Computed values

When Fm-3m MgS(100) on Imma Ca3GeO(121) is calculated with r²SCAN+rVV10 with HSE06 band edges, the ΔEv (MgS relative to Ca3GeO) is -3.62 eV and the ΔEc (MgS relative to Ca3GeO) is -0.40 eV.
When 4H-structured SiC(11−20) with a Cu(111) overlayer is calculated with r²SCAN+rVV10 (remark: this method failed its lab check), the work of separation (WoS) is 2.67 J m⁻², the work of adhesion (capped at twice the metal surface energy) is 2.67 J m⁻² and the contact angle is 64 deg. Experiment gives Cu on SiC a work of adhesion of 0.036 J/m² (ceramic, 1408 K, liquid metal, hot-pressed SiC, sessile drop contact angle).
We ran r²SCAN with HSE06 band edges on CoNi/a-SiO2 (remark: a learned potential made the glass; doubtful) and found that its hole Schottky barrier is 4.981 eV.
When Mo2C(110) with an Ag(111) overlayer is calculated with r²SCAN+rVV10, the work of separation (WoS) is 2.58 J m⁻², the work of adhesion (capped at twice the metal surface energy) is 2.48 J m⁻², the contact angle is 0 deg and the equilibrium interface separation deq is 2.08 angstrom.
When a film of a-Si0.6Ca0.4O1.16N0.29 on SiGe is calculated with dielectric-dependent PBE0 (remark: a learned potential made the glass; this method failed its lab check), the theoretical dielectric film band gap (Eg) is 6.384 eV.
We ran r²SCAN+rVV10 on Al-terminated V2AlC(0001) with a Ti(0001) overlayer (remark: this method failed its lab check) and found that its work of separation (WoS) is 4.40 J m⁻², its work of adhesion (capped at twice the metal surface energy) is 4.40 J m⁻² and its contact angle is 34 deg.
We ran r²SCAN+rVV10 on I-42m Cu2CdSiTe4(001) on Fm-3m PbS(100) and found that its work of interfacial separation is 0.59 J m⁻², its shortest interatomic distance across the interface is 2.26 angstrom and its interface dipole potential is 0.69 eV.
We ran r²SCAN+rVV10 on TiB(101) grown on TaN(10-11) (P-6m2) and found that its work of interfacial separation is 6.23 J m⁻², its shortest interatomic distance across the interface is 2.02 angstrom and its work function of TiB minus that of TaN is -0.26 eV.
We ran r²SCAN+rVV10 on tetragonal zirconia-structured ZrO2(101) with a Rh(111) overlayer and found that its equilibrium interface separation deq is 2.00 angstrom.
When NbRu(111) grown on CuTe(001) is calculated with r²SCAN+rVV10, the work of interfacial separation is 2.40 J m⁻², the shortest interatomic distance across the interface is 2.56 angstrom and the work function of NbRu minus that of CuTe is -0.23 eV.
When La2Zr2O7(110) with a cubic GeTe(110) overlayer is calculated with r²SCAN+rVV10 with HSE06 band edges, the ΔEv (GeTe relative to La2Zr2O7) is 3.33 eV and the ΔEc (GeTe relative to La2Zr2O7) is -1.94 eV.
When Fm-3m TbTe(100) on P-4m2 InGaP2(100) [zincblende (110)] is calculated with r²SCAN+rVV10 with HSE06 band edges (remark: this method failed a lab check: a barrier's change between two metals on one substrate; 4f levels left out), the electron Schottky barrier is 0.53 eV and the hole Schottky barrier is 1.25 eV.
We ran r²SCAN+rVV10 with HSE06 band edges on Sr2Sn(101) with a WTe2(001) overlayer (remark: this method failed a lab check: a barrier's change between two metals on one substrate) and found that its electron Schottky barrier is 0.31 eV and its hole Schottky barrier is 0.22 eV.
We ran r²SCAN+rVV10 on Pd3Sn(111) grown on TaO2(100) and found that its work of interfacial separation is 1.28 J m⁻², its shortest interatomic distance across the interface is 2.37 angstrom and its work function of Pd3Sn minus that of TaO2 is 0.36 eV.
When a film of a-Al0.6Zr0.4O1.46N0.16 on GaN is calculated with dielectric-dependent PBE0 (remark: a learned potential made the glass), the theoretical dielectric film band gap (Eg) is 5.754 eV.
We ran r²SCAN with HSE06 band edges on a V2H contact to Si(110) (remark: this method failed its lab check) and found that its electron Schottky barrier is 0.48 eV and its hole Schottky barrier is 0.64 eV.